{"compound": "In2AlP2Sb", "space_group": "I-4m2", "system": "-0.75% biaxial strain in the (001) plane", "method": "r2SCAN", "E_strained − E_unstrained [meV per atom]": 0.892, "average in-plane stress (σxx + σyy)/2 (tensile > 0) [GPa]": -0.717}
{"compound": "NaBaCeSbO6", "space_group": "F-43m", "system": "-1.5% uniaxial strain along [111]", "method": "SevenNet-l3i5+D3(BJ) (machine-learned potential)", "E_strained − E_unstrained [meV per atom]": 1.021, "uniaxial stress (+ tensile, − compressive) [GPa]": -1.748}
{"compound": "Pb4Te3Se", "space_group": "Pm-3m", "system": "+2% strain along [110], no Poisson relaxation", "method": "PET-MAD-S 1.6 (machine-learned potential)", "E_strained − E_unstrained [meV per atom]": 2.622, "uniaxial stress (+ tensile, − compressive) [GPa]": 1.234}
{"compound": "WPt3", "space_group": "I4/mmm", "system": "-1.5% biaxial strain parallel to (001)", "method": "EAM (force field)", "E_strained − E_unstrained [meV per atom]": 2.428, "average in-plane stress (σxx + σyy)/2 (tensile > 0) [GPa]": -1.695}
{"compound": "Sc3In2N5", "space_group": "C2/m", "system": "+1% strain along [001], no Poisson relaxation", "method": "PBEsol", "E_strained − E_unstrained [meV per atom]": 1.218, "uniaxial stress (+ tensile, − compressive) [GPa]": 3.682}
{"compound": "Sn2Ge5Si", "space_group": "Pm", "system": "+4.5% uniaxial deformation along [100]", "method": "PBE+D3(BJ)", "E_strained − E_unstrained [meV per atom]": 13.82, "uniaxial stress (+ tensile, − compressive) [GPa]": 3.843}
{"compound": "SiO2", "space_group": "P6_222", "system": "-1.5% biaxial strain parallel to (10-10)", "method": "MACE-MPA-0 (machine-learned potential)", "E_strained − E_unstrained [meV per atom]": 4.242, "average in-plane stress (σxx + σyy)/2 (tensile > 0) [GPa]": -3.241}
{"compound": "In3GaN4", "space_group": "Pm", "system": "+3% strain along [010], no Poisson relaxation", "method": "PBEsol", "E_strained − E_unstrained [meV per atom]": 8.757, "uniaxial stress (+ tensile, − compressive) [GPa]": 6.388}
{"compound": "SrCaO2", "space_group": "P-6m2", "system": "+2% uniaxial strain along [1-100], other dimensions held", "method": "rigid-ion Morse (force field)", "E_strained − E_unstrained [meV per atom]": 2.619, "uniaxial stress (+ tensile, − compressive) [GPa]": 2.716}
{"compound": "sinoite (Si2N2O)", "system": "-1.6% biaxial strain parallel to (001)", "method": "r2SCAN", "E_strained − E_unstrained [meV per atom]": 6.332, "average in-plane stress (σxx + σyy)/2 (tensile > 0) [GPa]": -5.244}
{"compound": "Li5NCl2", "space_group": "R-3m", "system": "-1.5% uniaxial deformation along [1-100]", "method": "optB88-vdW", "E_strained − E_unstrained [meV per atom]": 0.839, "uniaxial stress (+ tensile, − compressive) [GPa]": -1.285}
{"compound": "2H-GaAs", "system": "(0001) in-plane biaxial strain of +2.4%, no out-of-plane cell relaxation", "method": "PBE+D3(BJ)", "E_strained − E_unstrained [meV per atom]": 13.71, "average in-plane stress (σxx + σyy)/2 (tensile > 0) [GPa]": 3.730}